{"formula": "the aqueous cleavage of the Si-N bond of Si(NH2)3-N(CH3)SiH3 (a cluster model of SiCN) by HF2⁻", "case": "3 further explicit waters, etchant at 1 mol/L, associative path", "xc": "r2SCAN-D4/SMD//B3LYP-D4", "remark": "this method missed its lab check", "free energy of the pre-reaction complex with respect to the isolated reactants at 25 °C [kJ/mol]": 9.5, "Gibbs free energy of the first transition state (Si-F bond formation) relative to the separated reactants at 25 °C [kJ/mol]": 30.6, "relative Gibbs energy of intermediate 1 (adduct, 25 °C, separated reactants = 0) [kJ/mol]": -26.9, "G_rel of intermediate 2 (adduct, 25 °C, reference: reactants at infinite separation) [kJ/mol]": 30.8, "ΔG(INT3, adduct) vs. separated reactants at 25 °C [kJ/mol]": -4.8, "Gibbs free energy of the fourth transition state (Si-N bond cleavage) relative to the separated reactants at 25 °C [kJ/mol]": 7.1}
{"formula": "Ge-Sn bond breaking by HF(aq) in GeSn modeled as a Ge(OH)₃-SnH₃ cluster", "case": "3 further explicit waters, etchant at 1 mol/L, associative path", "xc": "r2SCAN-D4/SMD//B3LYP-D4", "remark": "this method missed its lab check", "free energy of the pre-reaction complex with respect to the isolated reactants at 25 °C [kJ/mol]": 15.5, "Gibbs free energy of the first transition state (Ge-F bond formation) relative to the separated reactants at 25 °C [kJ/mol]": 48.0, "relative Gibbs energy of intermediate 1 (adduct, 25 °C, separated reactants = 0) [kJ/mol]": 37.6, "G_rel of intermediate 2 after bond scission and attachment of a new group to the center (25 °C, reference: separated reactants) [kJ/mol]": 110.0, "relative Gibbs energy of the third transition state (hydrogen transfer, 25 °C, separated reactants = 0) [kJ/mol]": 116.3, "relative Gibbs energy of the post-reaction complex (25 °C, separated reactants as zero) [kJ/mol]": 33.2}
{"formula": "the aqueous cleavage of the Ge-S bond of Ge(OH)3-SGeH3 (a cluster model of sulfur-passivated germanium) by HF with H3O⁺", "case": "3 further explicit waters, etchant at 1 mol/L, its parts already together, associative path", "xc": "PBE0-D3(BJ)/SMD//B3LYP-D4", "remark": "this method missed its lab check", "free energy of the pre-reaction complex with respect to the isolated reactants at 25 °C [kJ/mol]": 11.7, "relative Gibbs energy of intermediate 1 (adduct, 25 °C, separated reactants = 0) [kJ/mol]": 47.3, "TS2 free energy referenced to the free reactants (H-transfer step, T = 25 °C) [kJ/mol]": 66.4, "G_rel of intermediate 2 (adduct, 25 °C, reference: reactants at infinite separation) [kJ/mol]": 57.1, "relative Gibbs energy of the post-reaction complex (25 °C, separated reactants as zero) [kJ/mol]": 40.9}
{"formula": "HF attack on Ge(OH)₃-OH in water with cleavage of the Ge-O bond", "case": "3 further explicit waters, etchant at 1 mol/L, associative path", "xc": "DLPNO-CCSD(T)/CBS//B3LYP-D4 plus ωB97M-V/SMD solvation", "remark": "this method missed its lab check", "free energy of the pre-reaction complex with respect to the isolated reactants at 25 °C [kJ/mol]": 23.6, "free energy of activation from the separated reactants to the first transition state at 25 °C (Ge–F bond formation with 2 hydrogen transfers) [kJ/mol]": 52.2, "relative Gibbs energy of intermediate 1 (adduct, 25 °C, separated reactants = 0) [kJ/mol]": 37.2, "G_rel of intermediate 2 (adduct, 25 °C, reference: reactants at infinite separation) [kJ/mol]": 21.6, "ΔG(INT3, adduct) vs. separated reactants at 25 °C [kJ/mol]": 13.8, "ΔG(TS3, Ge–O cleavage) vs. separated reactants at 25 °C [kJ/mol]": 21.8}
{"formula": "aqueous cleavage of the Si-O bond of Si(OH)2-O in the ring Si(OH)2O(Si(OH)2O) (a cluster model of strained SiO2) by water", "case": "3 further explicit waters, in pure water, associative path", "xc": "r2SCAN-D4/SMD//B3LYP-D4", "remark": "this method missed its lab check", "free energy of the pre-reaction complex with respect to the isolated reactants at 25 °C [kJ/mol]": -11.0, "Gibbs free energy of the first transition state (Si-O bond formation) relative to the separated reactants at 25 °C [kJ/mol]": 7.3, "relative Gibbs energy of intermediate 1 (adduct, 25 °C, separated reactants = 0) [kJ/mol]": -0.7, "G_rel of intermediate 2 (adduct, 25 °C, reference: reactants at infinite separation) [kJ/mol]": 1.1, "relative Gibbs energy of the post-reaction complex (25 °C, separated reactants as zero) [kJ/mol]": -89.2}
{"formula": "aqueous scission of the vanadium–oxygen bond in VO(OH)₂-OVO(OH)₂ (a molecular model for V₂O₅) by HF in the presence of H₃O⁺", "case": "3 further explicit waters, etchant at 1 mol/L, its parts already together, a path on which the metal first binds the new group", "xc": "LC-ωPBE-D3(BJ)/SMD//B3LYP-D4", "remark": "this method missed its lab check; includes the metal's uptake of water; the metal may hold too few waters; forms with a further bridge, which can be much lower, were left out", "free energy of the pre-reaction complex with respect to the isolated reactants at 25 °C [kJ/mol]": 27.3, "Gibbs energy of activation for TS1 measured from the separated reactants (V-F formation and H transfer, 25 °C) [kJ/mol]": 46.0, "Gibbs free energy of the first intermediate (bond intact, new non-water ligand on the metal) relative to the separated reactants at 25 °C [kJ/mol]": 11.7, "TS2 free energy referenced to the free reactants (H-transfer step, T = 25 °C) [kJ/mol]": 31.8, "relative free energy of the bond-intact second intermediate bearing a new non-aqua ligand on the metal (25 °C, sum of isolated reactants set to zero) [kJ/mol]": 31.5, "ΔG(TS3, V–O cleavage) vs. separated reactants at 25 °C [kJ/mol]": 43.9}
{"formula": "aqueous cleavage of the Si-O bond of Si(OH)-O at a bridgehead of the cage Si(OSiH2O)3SiH (a cluster model of SiO2) by F⁻", "case": "3 further explicit waters, etchant at 1 mol/L, associative path", "xc": "LC-ωPBE-D3(BJ)/SMD//B3LYP-D4", "remark": "this method missed its lab check", "free energy of the pre-reaction complex with respect to the isolated reactants at 25 °C [kJ/mol]": 24.4, "Gibbs free energy of the first transition state (Si-F bond formation) relative to the separated reactants at 25 °C [kJ/mol]": 54.0, "free energy of the adduct intermediate relative to the isolated reactants at 25 °C [kJ/mol]": 28.8, "G_rel(TS2) at 25 °C (Si–O bond rupture, isolated reactants = 0) [kJ/mol]": 67.6, "relative Gibbs energy of the post-reaction complex (25 °C, separated reactants as zero) [kJ/mol]": 27.7}
{"formula": "aqueous Si(CH₂SiH₃)₂F-CH₂SiH₃ + F⁻ reaction (Si-C cleavage, SiC or SiCO cluster model)", "case": "3 further explicit waters, etchant at 1 mol/L, associative path", "xc": "ωB97M-V/SMD//B3LYP-D4", "remark": "this method missed its lab check", "free energy of the pre-reaction complex with respect to the isolated reactants at 25 °C [kJ/mol]": 33.4, "Gibbs free energy of the first transition state (Si-F bond formation) relative to the separated reactants at 25 °C [kJ/mol]": 36.6, "free energy of the adduct intermediate relative to the isolated reactants at 25 °C [kJ/mol]": 34.2, "free energy of the second transition state (Si–C bond breaking, 2 hydrogen transfers) with respect to the isolated reactants at 25 °C [kJ/mol]": 157.8, "relative Gibbs energy of the post-reaction complex (25 °C, separated reactants as zero) [kJ/mol]": -54.3}